Calculated properties

Task: estimate the PET-OMAD-S (machine-learned potential) result for InAl<sub>2</sub>Sb<sub>3</sub> in I-4m2.
Answer: C44 31.92 GPa, Poisson's ratio (Hill) 0.274, Vickers hardness H<sub>V</sub> from an empirical formula 3.774 GPa, polycrystalline P-wave velocity 4.090 km s⁻¹, transverse elastic wave velocity in the polycrystal 2.283 km s⁻¹ and θ<sub>D</sub> from elastic constants 241.3 K

Task: estimate the PBEsol result for PbSnSSe in R3m.
Answer: C44 50.74 GPa, Poisson's ratio (Hill) 0.263, polycrystalline P-wave velocity 3.786 km s⁻¹, transverse elastic wave velocity in the polycrystal 2.146 km s⁻¹ and θ<sub>D</sub> from elastic constants 239.8 K

Q: What does PET-MAD-S 1.6 (machine-learned potential) give for Sc<sub>2</sub>GeMoO<sub>8</sub> in I-4?
A: The C44 is 18.65 GPa, the Poisson's ratio (Hill) is 0.383, the polycrystalline P-wave velocity is 6.720 km s⁻¹, the transverse elastic wave velocity in the polycrystal is 2.929 km s⁻¹ and the θ<sub>D</sub> from elastic constants is 448.5 K.

Q: What does PET-OMAD-S (machine-learned potential) give for CaRhGa<sub>3</sub> in I4mm?
A: The C44 is 25.37 GPa, the Poisson's ratio (Hill) is 0.358, the polycrystalline P-wave velocity is 4.047 km s⁻¹, the transverse elastic wave velocity in the polycrystal is 1.905 km s⁻¹ and the θ<sub>D</sub> from elastic constants is 240.2 K.

Task: estimate the MACE-MPA-0 (machine-learned potential) result for SrGdAu<sub>2</sub>Ga<sub>2</sub> in P-3m1.
Answer: C44 24.63 GPa, Poisson's ratio (Hill) 0.274, polycrystalline P-wave velocity 3.170 km s⁻¹, transverse elastic wave velocity in the polycrystal 1.768 km s⁻¹ and θ<sub>D</sub> from elastic constants 203.8 K

Q: What does PET-OMAD-S (machine-learned potential) give for MgHgSi<sub>2</sub>Sb<sub>4</sub> in I-4?
A: The C44 is 24.13 GPa, the Poisson's ratio (Hill) is 0.326, the polycrystalline P-wave velocity is 3.664 km s⁻¹, the transverse elastic wave velocity in the polycrystal is 1.860 km s⁻¹ and the θ<sub>D</sub> from elastic constants is 200.3 K.

Q: What does SevenNet-0 (machine-learned potential) give for Sn<sub>2</sub>GeSi<sub>5</sub> in P-42m?
A: The C44 is 30.05 GPa, the Poisson's ratio (Hill) is 0.320, the Vickers hardness H<sub>V</sub> from an empirical formula is 4.028 GPa, the polycrystalline P-wave velocity is 5.066 km s⁻¹, the transverse elastic wave velocity in the polycrystal is 2.606 km s⁻¹ and the θ<sub>D</sub> from elastic constants is 302.0 K.

Q: What does PET-MAD-S 1.6+D3(BJ) (machine-learned potential) give for Ba<sub>2</sub>SrO<sub>3</sub> in P-3m1?
A: The C44 is 49.90 GPa, the Poisson's ratio (Hill) is 0.257, the polycrystalline P-wave velocity is 4.935 km s⁻¹, the transverse elastic wave velocity in the polycrystal is 2.821 km s⁻¹ and the θ<sub>D</sub> from elastic constants is 346.1 K.

Task: estimate the PET-OMAD-S (machine-learned potential) result for RbLaSeTe in R3m.
Answer: C44 16.15 GPa, Poisson's ratio (Hill) 0.327, polycrystalline P-wave velocity 2.942 km s⁻¹, transverse elastic wave velocity in the polycrystal 1.493 km s⁻¹ and θ<sub>D</sub> from elastic constants 150.5 K

Task: estimate the PET-OMat-S (machine-learned potential) result for Co<sub>2</sub>NiIn<sub>2</sub> in R3m.
Answer: C44 25.25 GPa, Poisson's ratio (Hill) 0.391, polycrystalline P-wave velocity 4.074 km s⁻¹, transverse elastic wave velocity in the polycrystal 1.723 km s⁻¹ and θ<sub>D</sub> from elastic constants 235.9 K

Task: estimate the PET-OMat-S (machine-learned potential) result for CoZn<sub>2</sub> in P-3m1.
Answer: C44 20.57 GPa, Poisson's ratio (Hill) 0.369, polycrystalline P-wave velocity 4.268 km s⁻¹, transverse elastic wave velocity in the polycrystal 1.944 km s⁻¹ and θ<sub>D</sub> from elastic constants 276.9 K

Q: What does MACE-MPA-0 (machine-learned potential) give for Hf<sub>3</sub>NbAl<sub>2</sub> in P-3m1?
A: The C44 is 63.50 GPa, the Poisson's ratio (Hill) is 0.296, the polycrystalline P-wave velocity is 4.843 km s⁻¹, the transverse elastic wave velocity in the polycrystal is 2.609 km s⁻¹ and the θ<sub>D</sub> from elastic constants is 325.6 K.